| Compound | Symmetry | Case | Theory | Remark | Result |
|---|---|---|---|---|---|
| amorphous In-Zn-O with In:Zn = 1:5 | - | O atom (neighbours Zn at 1.93 Å (which has 4 O), In at 2.09 Å (5 O), In at 2.13 Å (4 O), Zn at 2.35 Å (5 O); 3.63 Å from the defect) at an O vacancy holding one H (charge 0; as H on metal; the missing O was bonded to 2 In and 1 Zn; nearest metals In at 2.3 Å, Zn at 2.5 Å, Zn at 2.6 Å, In at 2.7 Å and In at 2.8 Å) | r2SCAN meta-GGA | a learned potential made the glass; the structure isn't a minimum in HSE06; this form is never the stable one in HSE06 | integrated s spin density within the atom's PAW sphere 0.005 electrons; l = 1 projected spin population in the atom's PAW augmentation sphere 0.050 electrons |
| amorphous phase of InGaZnO₄ (270 K/ps quench) | - | In atom (neighbours O at 2.06, 2.11, 2.11, 2.17 and 2.20 Å; H at 2.06 Å; nearest metal Zn at 3.17 Å; 2.06 Å from the defect) at interstitial H (charge 0; as H on metal; nearest metals Zn at 1.7 Å, In at 2.1 Å, Ga at 2.7 Å, Zn at 2.8 Å and Ga at 3.0 Å) | r2SCAN meta-GGA | a learned potential made the glass; the structure isn't a minimum in HSE06; this method's Ga and In couplings were 30 to 70% too small in two measured radicals; the isotropic part lacks core polarization; this form is never the stable one in HSE06 | ¹¹⁵In isotropic hyperfine coupling constant -234 MHz; principal hyperfine parameter Aii of ¹¹⁵In (smallest in magnitude) -209 MHz; principal value of A(¹¹⁵In) with the second-largest magnitude -243 MHz; largest-magnitude principal value of the ¹¹⁵In hyperfine tensor -250 MHz |
| gaseous SiFCl2 | - | name: dichlorofluorosilyl radical | r2SCAN-D4//ωB97X-D3(BJ) | - | adiabatic ionisation energy 8.28 eV |
| bare Ru(0001) surface | - | reaction C4H9S* + H2O → BuSH + OH* at a full inhibitor layer of butanethiol (bound by BuSH → C4H9S* + ½ H2; 5.7 per nm²), 1.57 nm² cell | RPBE//r2SCAN+rVV10 | r2SCAN+rVV10 missed its lab check on layers' densities and losses; a higher saddle may lie on the way | activation barrier from the adsorbed state 0.90 eV; TS energy relative to separated reactants 1.78 eV |
| oxygen vacancy near the a-Al₂O₃/a-InGaZn₄O₇ interface | - | 0.2 Å into the amorphous Al2O3 from interface 1, total charge +2, reaction: H in the O vacancy + H on a nearby anion → the vacancy + H2 | r2SCAN + transition-state theory with a kT/h prefactor | one path at one site in one model; not checked against measurements | log10(kf/s⁻¹) with zero-point energy correction at 125 °C -3.8; log10(kf/s⁻¹) with zero-point energy correction at 400 °C 3.3; zero-point-corrected log10 of the reverse reaction rate in s⁻¹ at 125 °C 9.8; zero-point-corrected log10 of the reverse reaction rate in s⁻¹ at 400 °C 11.3 |
| H interstitial near the interface of coherent Si₀.₇₅Ge₀.₂₅ on Si(001) | - | 4.1 Å into the Si0.75Ge0.25 from interface 1, bonded to 1 Ge + 1 Si at charge +1, bonded to 1 Si at charge -1 | HSE06 hybrid DFT | one site in one model; this method missed its lab check | isotropic hyperfine coupling constant A_iso of the 29Si nucleus with the most spin density, charge state 0 -117.1 MHz |
| amorphous In-Zn oxide (In:Zn = 1:1) | - | O atom (bonded to 2 In and 1 Zn; 3.70 Å from the defect) at interstitial H (charge -1; as H on metal; nearest metals Zn at 1.7 Å, Zn at 1.8 Å, In at 2.8 Å, Zn at 2.9 Å and Zn at 3.1 Å) | r2SCAN meta-GGA | such values missed their lab check; a learned potential made the glass; usually not the lowest form at this charge | C_Q(¹⁷O) 4.56 MHz; EFG tensor asymmetry 0.38 |
| a-SiO₂ (4.1 OH/nm²) | - | reaction O-[C3H9Si]* + Hf(MeCp)2Me(OMe) → O-Hf(MeCp)2(OMe)* + [C3H9Si]Me (Hf(MeCp)2Me(OMe) = methoxo(methyl)bis(methylcyclopentadienyl)hafnium) at a full inhibitor layer of (dimethylamino)trimethylsilane (bound by SiMe3(NMe2) + H* → SiC3H9* + C2H7N; 2.8 per nm²), less one molecule per cell,, 1.45 nm² cell, gas at 10 Pa | transition-state theory on ωB97M-V//r2SCAN+rVV10 | not checked against measurements; an unconfirmed saddle; one patch of a glass that a learned potential made; the slab has a lower form; with estimated vibrations | decadic logarithm of the rate coefficient in s⁻¹ for reaction out of the adsorbed state at 250 °C -13.1 |
| amorphous In-Ga-Zn oxide (In:Ga:Zn = 4:2:3) | - | O atom (neighbours Ga at 1.94 Å (which has 4 O), In at 2.14 Å (5 O), In at 2.16 Å (6 O), In at 2.25 Å (6 O); 3.78 Å from the defect) at interstitial H (charge -1; as H on metal; nearest metals In at 1.9 Å, Ga at 2.0 Å, Ga at 2.1 Å, Ga at 2.8 Å and Zn at 3.4 Å) | r2SCAN meta-GGA | such values missed their lab check; a learned potential made the glass; usually not the lowest form at this charge | C_Q(¹⁷O) 3.59 MHz; EFG tensor asymmetry 0.20 |
| the reaction Mo((CH3)3CN)2(N(CH3)2)2(g) + 2/3 (CH3)2NNH2(g) → Mo(s) + 8/3 CH3C(CH3)NH(g) + 5/3 HN(CH3)2(g) + CH3NCH2(g) | - | - | optB88-vdW//rev-vdW-DF2 | this method missed its lab check, putting depositions too far uphill | reaction energy from total electronic energies 2.03 eV; reaction free energy at 200 °C with each gas at 1 bar -1.15 eV; reaction free energy at 300 °C with each gas at 1 bar -1.76 eV; reaction free energy at 400 °C with each gas at 1 bar -2.37 eV |
| MoS₂ (6 layers, stacked AbA BcB CaC AbA BcB CaC) | - | sites lettered from the bottom, anions in capitals | optB86b-vdW | not checked against measurements | a (constrained to the monolayer lattice constant aML) 3.161 angstrom; binding energy per pair of adjacent layers 25.24 meV/Å²; ΔV (top vacuum − bottom vacuum) -296.7 mV; out-of-plane dipole moment per unit area P_2D (positive upward) -2.627 pC/m |
| HfO2 | Pca21 | interstitial H, net spin 0 μB at charge +1 and 1 μB at charge 0 | HSE06 hybrid DFT | one charge is never the lowest (negative U); such energies were too low in their lab check | vertical defect-to-conduction-band transition energy, initial charge 0 2.20 eV; vertical emission energy for recombination of a valence band hole with the defect in charge state 0 3.89 eV |
| interstitial H in amorphous In-Zn oxide (In:Zn = 2:1) | - | 168-atom sample no. 3 | DD-PBE0 | a learned potential made the glass; not checked against measurements | position of the (+1/-1) defect level below the bottom of the conduction band (energetically most favourable site for each charge, hydride centres only at -1) -1.12 eV; (+1/-1) charge transition level below the conduction band minimum, between the most stable site of each charge state -0.55 eV |
| Ta(C₂H₄)(CH₃)₃Cl* on Al-terminated Al₃Ta(110) | - | - | rev-vdW-DF2 | - | Ta–H bond distance in the adsorbate 2.23 angstrom; Ta–Cl bond distance in the adsorbate 2.63 angstrom |
| interstitial O₂ in a-InGaZnO with In:Ga:Zn = 1:1:2 | - | - | DD-PBE0 | a learned potential made the glass; not checked against measurements, and a related check on crystals missed | s.d. of the 0/-2 charge transition level (CTL) among sites beside voids 0.25 eV; s.d. of the 0/-1 charge transition level (CTL) among sites beside voids 0.23 eV; s.d. of the -1/-2 charge transition level (CTL) among sites beside voids 0.41 eV |
| Ge(110) with adsorbed H covering the rest of the surface | - | loss peak (mostly the Ge-H stretch of GeH bonded to three Ge) in the infrared difference spectrum (after less before, reacting groups only, field normal to the surface, 20 cm-1 line width) of the step GeH3* → GeH* + H2(g) (at two bonded surface atoms (Ge-GeH3 and Ge-H)), 1.4 nm² cell | r2SCAN+rVV10 | the product may have lower forms | harmonic normal-mode frequency 2044 cm-1 |